{"formula": "Cd₄Mg₂Se₂S₃Te", "sg": "#8", "xc": "DFT-HSE06", "ΔH_mix relative to Mg₂Cd₄Se₅Te (Cm) and Mg₂Cd₄S₅Te (Cm) [meV atom⁻¹]": -1.045}